When an ordered monolayer of the phosphonic acid C12H24F3O3P (R-PO(OH)2 → RPO3H* + ½ H2, R = 12,12,12-trifluorododecyl) on unmodified nickel (111) is calculated with BEEF-vdW on rev-vdW-DF2 geometries (remark: not checked against measurements; a small difference, which magnifies errors), the grafting energy per additional molecule between grafting densities of 3.21 and 3.85 nm⁻² (negative = favourable) is 0.7 eV and the grafting energy per additional molecule between grafting densities of 3.85 and 4.81 nm⁻² (negative = favourable) is -3.0 eV.
We ran harmonic transition-state theory on rev-vdW-DF2 on the reaction AlI* → Al* + I* on Al-terminated D023-ZrAl3(110) (remark: this method missed its lab check on barriers) and found that its base-10 logarithm of the forward reaction rate constant in s⁻¹ at 200 °C is 10.5, its base-10 logarithm of the forward reaction rate constant in s⁻¹ at 300 °C is 10.8, its base-10 logarithm of the forward reaction rate constant in s⁻¹ at 400 °C is 11.1, its common logarithm of the rate constant of the back reaction in s⁻¹ per site, at 300 °C and unit coverages is 6.9 and its log10 of the fraction of gas-phase collisions with the surface that lead to reaction at 300 °C is 0.0.
When a F–Nb defect pair (F_O–Nb_Zr) in monoclinic ZrO2 (P2_1/c) (charge +1, spin 1/2, on the O site with 3 Zr at a mean 2.09 Å, about C1 symmetry, nucleus: Zr with 7 O at 2.05 to 2.29 Å, 3.37 Å from the atom with the most spin) is calculated with r2SCAN on HSE06 geometries (remark: hardly checked against measurements for such a metal; the isotropic part is numerically unsure by about 3 MHz; the isotropic part lacks core polarization; in a test radical the isotropic part was over 25% off the all-electron value), the isotropic hyperfine parameter a for zirconium-91 is -6.80 MHz.
When a slab model of the orthorhombic Pca21 Hf0.5Zr0.5O2 (111) surface (free-standing, 6 cation layers) (polar axis c, Hf and Zr in alternate planes, with 1 × (OH⁻ added on the positive face and H⁺ added on the negative face), doped with 1 Ge for Hf per 45 Å² cell, dopants in the outermost cation layer at the polarization's positive face) is calculated with r2SCAN+rVV10 (remark: not checked against measurements), the average effective coordination number of Ge is 4.9, the mean Ge bond distance is 1.868 Å, the average Bader effective charge of Ge is 2.43 e and the mean per-bond change in bond vector at large distances from the dopants is 0.00 Å.
We ran CCSD(T)//ωB97X-D3(BJ) on the gas-phase dissociative electron attachment e⁻ + C5Me5H → C5Me5 + H⁻ (parent molecule: pentamethylcyclopentadiene) (remark: not checked against measurements) and found that its 0 K thermochemical threshold energy is 2.66 eV.
We ran r2SCAN on r2SCAN+rVV10 geometries on an O atom (bonded to C, and to La of the surface; one of 3 alike) of intact adsorbed Mo(CO)6 on La2O3(0001) (hexagonal phase, clean surface) (0.83 nm⁻² coverage) (remark: a bond of the surface opens; a little less sure, as it converged slowly) and found that its O Bader charge (core-hole state, incl. hole charge) is -0.73 e and its change in adsorbate Bader electron population from the ground state to the core-hole state (overestimates electron transfer) is 0.14.
We ran r2SCAN+rVV10 on NO adsorbed on chlorinated rutile TiO2(110), with 2.6 terminal Cl and 2.6 bridging Cl per nm² (coverage 0.87 per nm², intact) and found that its surface distortion energy is 0.06 eV, its adsorbate preparation energy is 0.00 eV, its interaction energy between the deformed adsorbate and the deformed surface is -0.62 eV, its adsorption energy contribution from nonlocal vdW correlation is -0.19 eV, its ΔZPVE upon adsorption is 0.05 eV and its highest adsorbate harmonic frequency is 1933 1/cm.
We ran RPBE//r2SCAN+rVV10 on the reaction Al* + F* + H2(g) → AlH* + HF(g) at a top Al atom (originally bonded to 6 F) on α-AlF3(01-12) at its sixfold site (1.92 nm² cell) (remark: not checked against measurements) and found that its ligand uptake energy (negative = exothermic) is 1.67 eV.
When a Zn atom (bonded to 4 O; 3.56 Å from the defect) at interstitial H (charge +1; as a hydroxyl; nearest metals Zn at 2.3 Å, Zn at 2.4 Å, Zn at 2.4 Å, Ga at 2.6 Å and Zn at 3.1 Å) in amorphous Ga-Zn-O with Ga:Zn = 1:5 is calculated with LAK on r2SCAN geometries (remark: such values missed their lab check; a learned potential made the glass; includes a lasting rearrangement of the glass), the QCC C_Q for Zn-67 is 23.8 MHz.
We ran r2SCAN meta-GGA on (V_N + O) near the interface of polar-oriented GaN with overlying Si3N4 (interface 1 between GaN (Ga face, (0001)) and amorphous Si3N4, 1.5 Å into the Si3N4) (remark: one site in one model; the defect moves or rebonds away from this site; not checked against measurements) and found that its energy released on binding a free O atom, with the defect in charge state +1 both before and after is 7.95 eV, its energy released on binding a free O atom, with the defect in charge state 0 both before and after is 7.36 eV, its energy released on binding a free O atom, with the defect in charge state -1 both before and after is 7.35 eV, its O binding energy Eb (free-atom reference, EF at the GaN VBM, positive = bound) is 7.95 eV, its binding energy relative to an isolated O atom with the Fermi level at midgap of GaN (positive = bound) is 7.95 eV and its O binding energy Eb (free-atom reference, positive if bound, EF at the GaN CBM) is 7.35 eV.
We ran r2SCAN meta-GGA on a Ga atom (bonded to 4 O; 3.37 Å from the defect) at an O vacancy holding two H (charge 0; as two H on metals; the missing O was bonded to 3 Ga; nearest metals Ga at 1.8 Å, Ga at 2.1 Å, Ga at 2.2 Å, Ga at 3.1 Å and Zn at 3.4 Å) in amorphous Ga-Zn-O with Ga:Zn = 5:1 (remark: not checked against measurements; a learned potential made the glass; with the core hole its sign may differ) and found that its initial-state contribution to the Ga 1s binding energy shift from the average over Ga atoms in the defect-free film is -0.07 eV and its Ga 1s binding energy shift in the initial-state approximation, relative to the same atom without the defect is -0.15 eV.
We ran HSE06 hybrid DFT on Si on Al's site next to Si on Al's site in theta-Al2O3 (C2/m) (charge -1, spin 1/2, on the Al site with 4 O at a mean 1.77 Å and the Al site with 6 O at a mean 1.93 Å, about Cs symmetry, nucleus: Si with 3 O at 1.67 to 1.70 Å and 1 Si at 2.23 Å, part of the defect and with the most spin) (remark: this charge is never the stable one; the isotropic part lacks core polarization) and found that its isotropic hyperfine interaction with the ²⁹Si nucleus is -83.9 MHz and its A_dip(²⁹Si) (A∥ = A_iso + 2A_dip) is -18.3 MHz.
When an Ag-for-Hf substitution in tetragonal HfO2 is calculated with DD-RSH-CAM, the nearest-neighbour distance dNN of Ag (neighbour: O), charge -4 is 2.39 Å and the off-centre displacement of the Ag atom at charge -4 is 0.01 Å.
We ran ωB97M-V/C-PCM//B3LYP-D4 on the aqueous cleavage of the Si-N bond of SiCl(OH)2-NHSiH3 (a cluster model of nitride with leftover Cl) by H2F3⁻ (3 additional explicit water molecules, 1 M etchant, associative mechanism) (remark: this method missed its lab check) and found that its Gibbs energy change ΔG for forming the prereaction complex from the separated reactants at 25 °C is 10.3 kJ/mol, its relative Gibbs energy of TS1 (Si-F bond forming and H transfer, 25 °C, separated reactants taken as zero) is 38.1 kJ/mol, its free energy of intermediate 1 (adduct) at 25 °C with respect to the separated reactants is -2.5 kJ/mol, its Gibbs free energy of the second transition state (H transfer) relative to the separated reactants at 25 °C is 17.5 kJ/mol, its second-intermediate free energy referenced to the free reactants (adduct, 25 °C) is -18.7 kJ/mol and its G(TS3, Si-N breaking) − ΣG(isolated reactants) at 25 °C is -2.8 kJ/mol.
We ran rev-vdW-DF2 on RhF6* dissociation to RhF5* + F* on Zn/Rh(111) with 15.9 Zn atoms/nm² (surface cell area 1.01 nm²) (remark: this method missed its lab check on clean surfaces' barriers; it may split as it lands; further bonds break past the saddle) and found that its energy barrier for the surface reaction from the adsorbed initial state is 0.25 eV.
When thermal Mo(C6H6)2/NH3/H2 ALD of Mo2N on β-Mo2N(001) with Mo/N termination (doses: 10 Pa for 2 s then 100 Pa for 10 s then 100 Pa for 10 s, with 5 s purges) is calculated with a mean-field microkinetic model on rev-vdW-DF2 (worse than guessing on published processes) (remark: this model missed its lab check; the model lacks some of a nitride's states, so a lack of growth may be false; the model has no sink for the precursor's carbon, so any that stays limits growth; saturation is unsure, as dense layers rebuild the surface; no growth of Mo2N, with solid C favoured; that may be false, as this functional puts deposition too far uphill; the lack of growth may be false, as a ligand can't leave in the model), the net Mo GPC at 200 °C is 0.00 atoms/nm² and the net N GPC at 200 °C is 0.00 atoms/nm².